Computed values

The 96 O atoms in reduced-density amorphous InGaZnO4 (ρ = 5.53 g cm⁻³) (defect-free, quenched sample 2) was studied in DFT-r2SCAN (remark: not checked against measurements; a learned potential made the glass), where its atom-to-atom spread (1σ) of the initial-state O 1s shift equals 0.35 eV, its lowest initial-state O 1s core-level shift (CLS) with respect to the mean binding energy equals -0.81 eV and its largest upward shift of the O 1s core-level binding energy from its site-averaged value (initial-state model) equals 0.80 eV.